In3Ni3Sb2 in Pmm2 by TPSS (remark: doubtful: it includes the strain energy of another functional's geometry) -> ΔH_f 0.1 eV/atom
NiCl2 in P-3m1 by MACE-MPA-0 (machine-learned potential) (remark: doubtful: it includes the strain energy of another functional's geometry) -> ΔH_f -0.7 eV/atom [measured: NiCl2 (R-3m): formation enthalpy -75.5 kcal/mol (298 K)]
AlOs2Mo in Fm-3m by r²SCAN+rVV10 -> ΔH_f -0.2 eV/atom
Zr2SrSnO6 in P4/mmm by SevenNet-l3i5 (machine-learned potential) -> ΔH_f -2.7 eV/atom